First-principles data

Compound; System; Theory; Remark; Formation energy (against H2(g)) [eV]; Change in adsorption energy from the clean surface (positive if weaker) [eV]
H* on Si-terminated MnP-type RhSi(011), axes b < a < c, pre-covered by 8.8 Cl/nm²; slab cell with a surface area of 1.58 nm²; optB88-vdW//rev-vdW-DF2; the same calculation in rev-vdW-DF2 missed its lab check on clean surfaces; -0.28; 0.03